Calculated properties

Crystal; Symmetry; System; Functional; Remark; Result; experiment
AgAlSi2As4; I-4; -; hybrid DFT (HSE06); -; calculated direct band gap 1.45 eV; -
CsHf6O2(CN2)3F15; Cm; -; r2SCANh; -; total (electronic + ionic) dielectric constant 9; -
(110) NaAsN2 surface; I-42d; -; r2SCAN+rVV10; -; E_vac − E_VBM 5.6 eV; -
NiO2; C2/m; -; r2SCAN with the gap of HSE06, with independent particles; -; "k (film, λ = 365 nm) 2.28; film refractive index at 365 nm 3.72"; -
copper indium selenide CuIn5Se8; P-42m; -; r2SCAN+rVV10; -; mean atomic volume 27 Å³ per atom; -
MgAlAsSe; R3m; -; r2SCAN+rVV10; -; "shear modulus of elasticity 28 GPa; elastic modulus 72 GPa"; -
silicon disulfide (SiS2); Ibam; wavelength: 248, thickness: 2000, diameter: 50, bias: 3, gap: HSE06, bands: semilocal; a photodiode's simulation (drift-diffusion, with HSE06's gap and AMSET on r2SCAN's bands); -; "photodiode cut-off frequency 4.61 GHz; quantum efficiency η at λ = 248 nm 90 %; η × f_3dB 4.15 GHz; photocurrent density at saturation 486.3 A/cm²"; -
lutetium yttrium oxide LuYO3; P63cm; -; DFT (r2SCAN); -; "crystallographic density D_x 7.18 g/cm³; decomposition energy (negative if stable) 64 meV/atom; E_coh 7.20 eV/atom"; -
hafnium tantalum oxide HfTa3O6; R-3; -; DFT (r2SCAN); -; formation energy -2.9 eV/atom; -
beryllium nitride (Be3N2); R3m; temperature: 300, bands: hse06, carriers: electrons, doping: 19; perturbation theory (r2SCAN); -; high-frequency dielectric constant used as input to AMSET 4.5; -
calcium orthostannate (Ca2SnO4); P-62m; temperature: 300; hybrid DFT (HSE06); -; component of the lattice thermal conductivity tensor along c at 300 K (DFT-HSE06, BTE) 6.34 W/m·K; -
ordered Ga0.25Al0.75Se; P3m1; -; HSEsol; -; formation energy -0.8 eV/atom; -
Mg-Rh-Al compound Mg3Rh4Al; Im-3m; spin-orbit: if heavy; DFT (r2SCAN); -; ρ(300 K) for 8 nm × 8 nm wire (r2SCAN, SOC-corrected where applicable) 14.8 uOhm cm; -
InSi8P; R3m; -; hybrid DFT (HSE06); -; mean atomic volume 21 Å³ per atom; -
RbZn2InO4; R-3m; (01-12) surface; DFT (r2SCAN); -; surface energy σ 0.7 J m⁻²; -
Al6C3N2; R-3m; -; r2SCAN+rVV10; -; net magnetic moment μ 0.0 μB/atom; -
ordered Ga2Te1.75Se1.25; P1; -; DD-r2SCANH with spin-orbit coupling; -; calculated band-gap energy 1.5 eV; -
PtGaSi; Cmce; -; DFT (r2SCAN); -; mean atomic volume 16 Å³ per atom; -
MgMnAl2O6; R3; temperature: 300; r2SCAN+U; without scattering by spins; "lattice thermal conductivity along the most conductive direction at 300 K (BTE, r2SCAN+U) 26.72 W/m·K; κ_l,avg (300 K, isotopically pure, BTE, r²SCAN+U) 23.84 W/m·K; lattice thermal conductivity along the a axis at 300 K from the Boltzmann transport equation with r2SCAN+U 22.12 W/m·K; κ_lat,b (300 K, BTE, r²SCAN+U) 22.12 W/m·K; κ_ph ∥ c (300 K, BTE, r2SCAN with Hubbard U) 26.72 W/m·K"; -
Ni4TaNb3Sb4O24; P1; -; r2SCAN+U; the magnetic order is undecided; "maximum local moment m_max 1.70 μ_B; μ_0M_s 0.00 T; FM stabilisation energy against the most favourable competing order 0.0 meV per magnetic atom"; -
calcium lutetium oxide CaLu2O4; Fd-3m; (100) surface; DFT (r2SCAN); may be polar; surface energy σ 1.7 J m⁻²; -
Sn2Sb2Se5; P-3m1; -; hybrid DFT (HSE06); -; calculated direct band gap 0.56 eV; -
1T'''-MoS2; P31m; -; r2SCAN+rVV10; -; formation energy -0.8 eV/atom; MoS2 (P63/mmc): formation enthalpy -275.4 kJ/mol (298 K)
Li2BaGeTe4; I-42m; -; r2SCAN+rVV10; -; formation energy -1.0 eV/atom; -